Sc5HfN5 (C2/m), (20-1) surface plane by r2SCAN → surface energy 1.48 J/m²
Hf4N3 (C2/m), start: r²SCAN by G0W0@r2SCAN → lifetime of electrons at 2 eV by G0W0 7.3 fs, inelastic mean free path of electrons at 2 eV by G0W0 3.09 nm, lifetime of holes at 2 eV by G0W0 5.1 fs, inelastic mean free path of holes at 2 eV by G0W0 1.9 nm, inelastic mean free path of electrons at 5 eV by G0W0 0.8 nm
HfVCl6 (P-31c) by Boltzmann equation in r2SCAN+U+rVV10 → share of the lattice thermal conductivity that is tunnelling between modes at 300 K by the Boltzmann equation in r2SCAN+U 5.00 %, mean width of the phonons, as a share of their frequency, in r2SCAN+U with dispersion forces at 300 K 1.6 %
La6In11NbO28 (C2) by HSE06 → calculated band gap 3.90 eV
Cs5Bi2 (Ibam) by r2SCAN, from the optical spectrum → plasma energy of the free electrons 0.62 eV
cristobalite-type boron arsenate by DD-r2SCANH with spin-orbit coupling → excess of the least direct gap over the band gap by DD-r2SCANH 0.38 eV
NbCuSi (P4/nmm), (112) surface plane by r2SCAN → work function 4.47 eV
Pr2CdO2 (I4/mmm) by r2SCAN → density 6.43 g/cm³, energy above competing phases 53 meV/atom, states at Fermi level 0.31 per eV per atom
Ti3Re2Pd (P4/mmm) by r2SCAN → volume 15.2 Å³ per atom
BaLaCuS3 (Pnma) by Meep, on r2SCAN with the gap of HSE06 → wire-grid extinction ratio at 193 nm 36.1 dB, wire-grid transmittance at 193 nm 24 %
ZnIn3AsSe4 (P1) by derived from AMSET without the carriers' screening of phonons (r2SCAN's bands fitted to HSE06's, with spin-orbit coupling), and from the phonons' Boltzmann equation (r2SCAN+rVV10) → peak figure of merit with electrons at 600 K for the lattice scaled from 300 K 0.114
PbSc2Te4 (C2/m), (40-1) surface plane by r2SCAN+rVV10 → surface energy 0.37 J/m²
Sc3CO2 (Immm), (001) surface by r2SCAN → work function 2.66 eV
Ba4Cu2Sc2O9 (Fmmm) by r2SCAN+U → largest atomic moment 0.44 μB, magnetisation 0.00 T, lead of parallel spins over the best other order -195 meV per magnetic atom
Ga4GeSb2S (I-42m) by strained cells' stresses (r2SCAN+rVV10) → longitudinal modulus, as AMSET was given it 104 GPa
Li6Ir2Zn (P-3m1) by r2SCAN → volume 13.0 Å³ per atom